DFT results

formula  space group  case  theory  remark  result
alpha-aluminum(III) oxide  -  Si-for-Al substitution complexed with a Zn-for-Al substitution, charge +1, spin 1/2, about C1 symmetry, nucleus: O with 4 Al at 1.85 to 1.99 Å, 5.92 Å from the atom with the most spin  HSE06  -  ¹⁷O isotropic hyperfine coupling constant -3.90 MHz; anisotropic ¹⁷O hyperfine coupling constant b (A∥ = a + 2b) -4.26 MHz; ¹⁷O quadrupole coupling constant 2.32 MHz; nuclear quadrupole coupling asymmetry η 0.39; spin density integrated over the atom's Voronoi cell 0.024 electrons; local s-channel spin population (PAW-sphere projection) 0.001 electrons
ordered Hf₀.₅Zr₀.₅O₂  No. 7  Ga-for-Hf substitution complexed with a Ga-for-Hf substitution, polar orthorhombic phase, Hf and Zr in alternate (001) planes, charge -1, spin 1/2, about C1 symmetry, nucleus: O with 2 Hf at 2.04 to 2.14 Å and 1 Zr at 2.15 Å, 4.92 Å from the atom with the most spin  r2SCAN on HSE06 geometries  this charge is never the stable one; in a test radical the isotropic part was over 25% off the all-electron value  ¹⁷O isotropic hyperfine coupling constant -5.18 MHz; anisotropic ¹⁷O hyperfine coupling constant b (A∥ = a + 2b) -4.21 MHz
m-hafnium(IV) oxide  -  Zr-for-Hf substitution complexed with a Cu interstitial, charge 0, spin 1/2, about C1 symmetry, nucleus: O with 3 Hf at 2.12 to 2.22 Å and 1 Zr at 2.32 Å, 2.32 Å from the atom with the most spin  HSE06  this charge is never the stable one  ¹⁷O isotropic hyperfine coupling constant -10.9 MHz; anisotropic ¹⁷O hyperfine coupling constant b (A∥ = a + 2b) -6.86 MHz; ¹⁷O quadrupole coupling constant -0.50 MHz; nuclear quadrupole coupling asymmetry η 0.07; spin density integrated over the atom's Voronoi cell 0.059 electrons; local s-channel spin population (PAW-sphere projection) 0.001 electrons
monoclinic zirconium(IV) oxide  No. 14  Nb-for-Zr substitution complexed with an Y-for-Zr substitution, charge -1, spin 1/2, about C1 symmetry, nucleus: O with 1 Nb at 2.02 Å and 2 Zr at 2.09 to 2.14 Å, 2.02 Å from the atom with the most spin  r2SCAN on HSE06 geometries  in a test radical the isotropic part was over 25% off the all-electron value  ¹⁷O isotropic hyperfine coupling constant 0.13 MHz; anisotropic ¹⁷O hyperfine coupling constant b (A∥ = a + 2b) -3.22 MHz